When a Hf-for-C substitution (HfC) in 3C-silicon carbide in F-43m (neutral, off-site Hf, vacancy–interstitial-like, defect concentration 1×10²⁰ cm⁻³) is calculated with PBEsol (partly with r²SCAN force constants) + T-matrix and Boltzmann transport (remark: the same calculation in r2SCAN missed its lab check; may not be converged in the phonon mesh; from a small supercell, whose images affect the defect strongly), the lattice thermal conductivity κL at 300 K in the mass-only approximation for defect scattering is 157 W/m·K and the phonon thermal conductivity at 300 K with defect-induced force-constant changes but no mass difference is 181 W/m·K.